the reaction MoOBr4* → MoBr4* + O* on Si-terminated hexagonal MoSi2(10-11); RPBE//rev-vdW-DF2 (remark: this method puts whole depositions too far uphill; the surface itself rearranges); ΔE_rxn (species adsorbed separately) -0.59 eV
Si in Fd-3m, CTB on (111), 2×10²⁰ h⁺/cm³ in the valence band; LDA on r2SCAN geometries (remark: not checked against measurements); fault energy per unit area 5.9 mJ/m²
amorphous In-Zn oxide (In:Zn = 1:3), Zn atom (bonded to 4 O; 3.24 Å from the defect) at interstitial H (charge -1; as H on metal; nearest metals Zn at 1.7 Å, Zn at 1.7 Å, Zn at 2.5 Å, Zn at 2.7 Å and Zn at 2.8 Å); HSE06 on r2SCAN geometries (remark: such values missed their lab check; a learned potential made the glass; usually not the lowest form at this charge); zinc-67 quadrupolar coupling C_Q 25.8 MHz
gaseous PhNMe2, name: N,N-dimethylaniline; r2SCAN-D4//ωB97X-D3(BJ); adiabatic ionisation potential (AIP) 6.95 eV
CCHCH2CO* → CCHCHCO* + H* on Ru(0001); harmonic transition-state theory on optB88-vdW//rev-vdW-DF2 (remark: the same calculation in rev-vdW-DF2 missed its lab check on barriers); decadic logarithm of the forward rate coefficient in s⁻¹ at 200 °C 9.8; decadic logarithm of the forward rate coefficient in s⁻¹ at 300 °C 10.3; decadic logarithm of the forward rate coefficient in s⁻¹ at 400 °C 10.7; log10 of the reverse rate constant in s⁻¹ at 300 °C, per site at unit coverages 6.5
densified amorphous SiO2, one triplet O2 molecule, at one cell's bottleneck, in a ring of 9 Si and 9 O atoms, centred 2.08 Å from the nearest atom of the undisturbed glass, closest contact O to O 2.34 Å; r2SCAN on r2SCAN+rVV10 geometries (remark: not checked against measurements; the glass is a bond-switching model; the search can miss sites where the gas takes an electron or reacts; a lower path may be missing); Ea for permeation (highest transition state on the easiest route through the glass vs. the free gas) 1.80 eV; ETS − E_min for diffusion (TS: highest point of the easiest path through the glass, min: lowest-energy site) 1.65 eV
amorphous mixed oxide of indium, gallium and zinc in the atomic proportions 3:1:2, O atom (of those within 4 Å) whose 1s level changes most at an O vacancy (charge +2); LAK with a full core hole on r2SCAN geometries (remark: such values missed their lab check; a learned potential made the glass; some sites include a lasting rearrangement of the glass); highest O K-edge XAS centroid among 16 sites (528–548 eV window, 1 eV broadening, aligned to the experimental peak of ZnO) 538.91 eV; site-to-site variation (1σ) in the O K-edge XAS centroid energy across 16 sites 0.28 eV; ΔE_onset at the O K absorption edge (same atom, with defect minus without), mean over 16 sites -0.06 eV; O K-edge XANES onset shift vs. the same atom without the defect (min of 16 sites) -0.84 eV; O K-edge XANES onset shift vs. the same atom without the defect (max of 16 sites) 0.58 eV; spread (1 s.d.) of the X-ray absorption onset shift at the oxygen K edge among 16 sites 0.43 eV
gaseous Htfac, name: trifluoroacetylacetone (enol); ωB97X-D3(BJ); ZPVE 2.747 eV
gas-phase dissociative ionization e⁻ + CF3C≡CH → CF2CCH⁺ + F + 2 e⁻, parent molecule: 3,3,3-trifluoropropyne; CCSD(T)//ωB97X-D3(BJ); thermochemical threshold at 0 K 13.21 eV
copper acetylacetonate Cu(acac)2 on hydroxylated α-Al2O3(0001) with 15.3 bridging OH per nm², associative (non-dissociative) adsorption at 0.73 nm⁻²; HSE06-D3//r2SCAN+rVV10 (remark: not checked against measurements); binding energy to the surface (negative if bound) -2.12 eV
three-step thermal ALD of NbSi2 with NbI5, Si2Cl6 and H2 pulses, in that order, on Si-terminated NbSi2(10-12), doses: 10 Pa for 2 s then 100 Pa for 10 s then 100 Pa for 10 s, with 5 s purges; a mean-field microkinetic model on optB88-vdW//rev-vdW-DF2 (worse than guessing on published processes) (remark: this model missed its lab check; saturation is unsure, as dense layers rebuild the surface; no growth of NbSi2; that may be false, as this functional puts deposition too far uphill; not yet steady); net growth per cycle (GPC) of Nb at 100 °C 0.00 atoms/nm²; net growth per cycle (GPC) of Si at 100 °C 0.00 atoms/nm²
gaseous SiMe2(vinyl), name: dimethyl(vinyl)silicon; binary-encounter-Bethe (BEB) theory on Hartree-Fock orbitals with an ωB97M-V threshold (remark: not checked against measurements); kiz (Maxwellian, Te = 2 eV) 8.4e-16 m³/s; kiz (Maxwellian, Te = 3 eV) 4.5e-15 m³/s; kiz (Maxwellian, Te = 5 eV) 2.3e-14 m³/s; kiz (Maxwellian, Te = 10 eV) 1.1e-13 m³/s
a free-standing (100) film of 6 cation layers cut from polar orthorhombic (Pca21) ZrO2, polar axis c, at -3% biaxial strain, bare; r2SCAN+rVV10 (remark: not checked against measurements); ⟨dM–O⟩ for surface μ_2-O 2.00 angstrom; mean QTAIM charge of surface O with 2 nearest-neighbour cations -1.27 e; ⟨dM–O⟩ for surface μ_3-O 2.06 angstrom; mean QTAIM charge of surface O with 3 nearest-neighbour cations -1.30 e; ⟨dM–O⟩ for surface μ_4-O 2.21 angstrom; mean QTAIM charge of surface O with 4 nearest-neighbour cations -1.34 e
reaction Ti(CH3)2Cp2(g) + 2/3 Si3H8(g) → TiSi2(s) + 12/5 CpH(g) + 52/15 H2(g); rev-vdW-DF2 (remark: this method missed its lab check, putting depositions too far uphill); E_elec(products) − E_elec(reactants) 0.76 eV; Gibbs reaction energy at 200 °C, all gases at 1 bar each -1.94 eV; Gibbs reaction energy at 300 °C, all gases at 1 bar each -2.43 eV; Gibbs reaction energy at 400 °C, all gases at 1 bar each -2.92 eV
amorphous indium gallium oxide with an atomic In:Ga ratio of 1:1, O atom (bonded to 1 In and 2 Ga; 3.99 Å from the defect) at an O vacancy (charge 0; the missing O was bonded to 3 In; nearest metals In at 1.8 Å, In at 2.0 Å, In at 2.0 Å, Ga at 3.2 Å and In at 3.6 Å); r²SCAN (remark: such values missed their lab check; a learned potential made the glass); C_Q (e²qQ/h) of ¹⁷O 6.14 MHz; EFG asymmetry parameter η 0.42
Cl_i in a-In-Ga-Zn-O (In:Ga:Zn = 4:2:3), site-averaged, Fermi level at the conduction band minimum (n-type limit), ½Cl2 reference; HSE06 (relaxed in HSE06) (remark: a learned potential made the glass; not checked against measurements); defect formation energy E^f[X^q] for q = -1 -0.71 eV